Compound  System  Method  Remark  Result
a-Si3N4 surface bearing 4.3 NH2 groups and 4.3 NH groups per nm²  reaction N-H* + Cu(hfac)2 → N-Cu(hfac)* + Hhfac (Cu(hfac)2 = bis(hexafluoroacetylacetonato)copper), 2.33 nm² supercell  r2SCAN+rVV10  an unconfirmed saddle; one patch of a glass that a learned potential made; the saddle may be that of another motion; the slab has a lower form  atoms-in-molecules (AIM) charge of the reacting N atom at the transition state -1.96 e; atoms-in-molecules (AIM) charge of the reacting H atom at the transition state 0.62 e; atoms-in-molecules (AIM) charge of the reacting Cu atom at the transition state 1.03 e
bare Ru(10-10) slab  reaction [C6H5N]H* + MoO2Cl2 → [C6H5N]MoOCl2(OH)* at a full inhibitor layer of aniline (bound by aniline → C6H6N* + ½ H2; 3.3 per nm²), 0.92 nm² supercell  r2SCAN+rVV10  an unconfirmed saddle; its electronic state is in doubt; r2SCAN+rVV10's magnetism here may be an artefact  atoms-in-molecules (AIM) charge of the reacting N atom at the transition state -1.32 e; atoms-in-molecules (AIM) charge of the reacting H atom at the transition state 0.52 e; atoms-in-molecules (AIM) charge of the reacting Mo atom at the transition state 2.25 e; atoms-in-molecules (AIM) charge of the reacting O atom at the transition state -1.14 e
bare W(110) slab  reaction [C6H5N]H* + HfCp(OMe)3 → [C6H5N]Hf(C5H5)(OMe)2* + MeOH (HfCp(OMe)3 = (cyclopentadienyl)trimethoxohafnium) at a full inhibitor layer of aniline (bound by aniline → C6H6N* + ½ H2; 2.7 per nm²), 1.48 nm² supercell  r2SCAN+rVV10  -  atoms-in-molecules (AIM) charge of the reacting N atom at the transition state -1.36 e; atoms-in-molecules (AIM) charge of the reacting H atom at the transition state 0.58 e; atoms-in-molecules (AIM) charge of the reacting Hf atom at the transition state 2.52 e; atoms-in-molecules (AIM) charge of the reacting O atom at the transition state -1.23 e
AlN(0001), with NH2 on three in four of the top Al atoms and NH3 on the rest, carrying the product of Mo(cht)(CO)3 → Mo(cht)(CO)2* + CO  reaction Mo(cht)(CO)2* + H2 → Mo(cht)(CO)2(H2) (which leaves the surface), 1.00 nm² supercell  r2SCAN+rVV10  an unconfirmed saddle; the polar slab has an unscreened field  atoms-in-molecules (AIM) charge of the reacting N atom at the transition state -1.54 e; atoms-in-molecules (AIM) charge of the reacting Mo atom at the transition state 1.31 e